Calculated properties

hydroxylated α-cristobalite SiO₂(101) (single silanols, 4.9 OH/nm²), band of the O-H stretch of weakly hydrogen-bonded OH bonded to Si (the lower in wavenumber of 2 such; 2 modes per cell) at the reacting site before the step O-H* + HfCl4 → O-HfCl3* + HCl, 1.6 nm² supercell | DFT-PBEsol | ⟨d⟩ of the stretching bonds 0.985 Å